First-principles data

formula; space group; system; functional; result
lithium scandium bismuth oxide LiSc2BiO6; No. 146; biaxially strained by -2.25% in the (0001) plane; r2SCAN+rVV10+SOC; "hole effective mass (harmonic mean over directions) 1.857 mₑ; E(ε) − E(0) 10.52 meV/atom; mean in-plane stress σ∥ (positive = tensile) -6.484 GPa"
lanthanum copper zirconium sulfide La3CuZrS7; No. 173; biaxially strained by -1.2% in the (10-10) plane; DFT (PBEsol); mean atomic volume 22.6 Å³ per atom